Compound	Symmetry	Case	Method	Result
InGeTe2	No. 166	-1.5% biaxial strain in the (0001) plane	PET-OMAD-S (machine-learned potential)	elastic strain energy 2.978 meV/atom; average in-plane normal stress (+ tensile, − compressive) -1.159 GPa
V4InAlC2	No. 187	-	MACE-MPA-0 (machine-learned potential)	C44 88.93 GPa; polycrystalline Poisson's ratio ν (Hill average) 0.274; longitudinal acoustic velocity (polycrystalline average) 7.077 km s⁻¹; transverse wave speed c_T in a polycrystalline solid 3.950 km s⁻¹; Debye temperature derived from elastic moduli 561.2 K
Ga3Al2P4Sb	No. 160	-	r²SCAN	calculated E_g^dir 0.371 eV
Ge5SSeTe3	No. 8	-2% biaxial strain in the (001) plane	r²SCAN	lowest optical-branch frequency at the BZ center (negative for an imaginary mode) 39.47 cm⁻¹